When Ba3Sb2P (P-62m) is calculated with SCAN (remark: doubtful: it includes the strain energy of another functional's geometry), the E_form is -1.2 eV atom⁻¹.

We ran PBEsol on D022 tantalum trialuminide (I4/mmm) and found that its elastic stiffness coefficient c13 is 59.39 GPa, its elastic stiffness coefficient c33 is 290.6 GPa, its elastic stiffness coefficient c44 is 109.8 GPa, its Hill-averaged Poisson ratio is 0.189, its vL (polycrystal) is 6.395 km s⁻¹ and its polycrystalline transverse sound velocity is 3.961 km s⁻¹.

We ran vdW-DF3-opt2 on SrZrO3 (Pnma) and found that its calculated VBM–CBM gap is 3.8 eV.

When V3Ga (Pm-3n) (on the lattice of Mo3Ga) is calculated with r2SCAN, the N(E) within ~0.2 eV of EF is 1.187 states/eV per atom, the spin polarization ratio near the Fermi energy is -53.62 % and the maximum local spin moment is 0.569 μB.

When MoRu5 (Cmmm) ((001) biaxial strain, ε = +2%) is calculated with r2SCAN, the N(E) within ~0.2 eV of EF is 1.051 states/eV per atom, the energy relative to the unstrained structure is 14.44 meV atom⁻¹ and the average in-plane stress (tensile positive) is 8.408 GPa.

When PbH3BrClF (Pnma) (at 4 GPa) is calculated with WC, the calculated VBM–CBM gap is 2.0 eV.

When Ce4CuIn3 (P4/mmm) is calculated with PET-OMat-S (machine-learned potential), the incompressibility is 45 GPa.

When AgZnIn2 (R-3m) ((0001) biaxial strain, ε = +1.2%) is calculated with LDA, the N(E) within ~0.2 eV of EF is 0.323 states/eV per atom.

We ran r2SCAN on NiAs-type niobium(II) sulfide (P6_3/mmc) (uniaxial strain ∥ [1-100]: +3%) and found that its lattice parameter a is 3.361 Å, its unit-cell parameter c is 6.590 Å, its density is 6.576 g/cm3, its average distance from each atom to its closest neighbor is 2.528 Å, its smallest first-neighbour distance of sulfur is 2.528 Å and its distance from S to its farthest first-shell neighbor is 2.536 Å. When unstrained NbS (NiAs type, P63/mmc) is measured, a = 3.33, c = 6.39 Å.

When Ta2W3 (R-3m) is calculated with AM05, the N(E) within ~0.2 eV of EF is 0.493 states/eV per atom.

We ran HSE06 on Ga3Cd2 (R-3m) and found that its calculated VBM–CBM gap is 0.0 eV.

When GaAsO3 (R3m) is calculated with PBEsol (remark: doubtful: the cell is unstable against strain in DFT), the elastic stiffness coefficient c11 is 218.8 GPa, the elastic stiffness coefficient c12 is 125.4 GPa, the elastic stiffness coefficient c13 is 33.27 GPa, the elastic stiffness coefficient c33 is 131.4 GPa and the elastic stiffness coefficient c44 is 8.79 GPa.

When Cu4Cd2Ge2SeSTe6 (Cm) ((001) biaxial strain, ε = +1.5%) is calculated with HSE06, the calculated VBM–CBM gap is 0.7 eV.

We ran GFN1-xTB (tight binding) on Pb4ZnSeTe4 (I4/mmm) and found that its V/N is 29 Å³/atom.

When LaYAgAl (P4mm) is calculated with PET-OMat-S (machine-learned potential), the E_form is -0.4 eV atom⁻¹.

When CsKInBi (R3m) (at 0.5 GPa) is calculated with PBEsol, the hole effective mass mh* harmonically averaged over directions is 0.633 m₀.

We ran PBEsol on W2Mo (Cmcm) and found that its V/N is 16 Å³/atom.

We ran r2SCAN on MgLaCo2Sb2 (P-3m1) and found that its E_form is -0.4 eV atom⁻¹.

We ran MACE-MPA-0 (machine-learned potential) on A15 Nb3Au ((111) biaxial strain, ε = +1.5%) and found that its energy relative to the unstrained structure is 5.450 meV atom⁻¹ and its average in-plane stress (tensile positive) is 3.234 GPa.

When Ta4MoSe10 (R3m) is calculated with rVV10, the N(E) within ~0.4 eV of EF is 0.560 states/eV per atom.

When TiHf2TaSi4 (Pmmm) is calculated with PBEsol, the N(E) within ~0.2 eV of EF is 0.514 states/eV per atom.

When Y4CoCuS2 (Amm2) ((001) biaxial strain, ε = +3%) is calculated with LDA, the N(E) within ~0.2 eV of EF is 0.645 states/eV per atom.

We ran HSE06 on C13H11Br2N2Sb (Cm) and found that its calculated VBM–CBM gap is 3.0 eV.

When NaLaZr2O6 (C2/c) is calculated with HSE06, the V/N is 17 Å³/atom.